Calculated properties

Formula; Symmetry; Method; Polycrystalline P-wave velocity [km/s]; Transverse elastic wave velocity in the polycrystal [km/s]; Debye temperature derived from elastic moduli [K]
cubic SnY3As4; #221; LDA; 4.834; 2.699; 313.3
Hf2ZrS6; Cm; PBEsol; 4.197; 2.498; 294.6
tetragonal PdNiRh4La2B2; #139; HSE06; 5.116; 2.522; 340.8
orthorhombic MoCrTi; #74; HSE06; 6.609; 3.223; 439.3
NaLi2As; Fm-3m; PET-OMat-S (machine-learned potential); 4.846; 2.937; 378.4
orthorhombic Cd3MgSe2S2; #35; PBEsol; 4.045; 1.859; 211.0
monoclinic VNbHfSrO8; #8; HSE12s+SOC; 4.632; 2.580; 339.1
IrRhZnSi; F-43m; PET-MAD-S 1.6 (machine-learned potential); 5.235; 2.623; 373.2
Ti2MoPd; Fm-3m; PET-OMAD-S (machine-learned potential); 5.709; 2.944; 397.6
monoclinic Ga4P3N; #8; PBEsol; 6.080; 3.457; 439.1
cubic CuRu7; #225; GFN1-xTB (tight binding); 5.400; 3.071; 420.6
orthorhombic TiHfGe; #46; HSE12s; 5.437; 3.246; 410.3
tetragonal AgCuMgSiSe4; #82; PBEsol; 4.239; 1.976; 233.1
cubic PbZr3Sr4O12; #229; MACE-MPA-0 (machine-learned potential); 6.598; 3.707; 497.9
CrPt2Pd; P4/mmm; PBEsol; 4.884; 2.557; 351.0
cubic SnCd6O8; #225; PET-OMAD-S (machine-learned potential); 4.991; 2.511; 350.8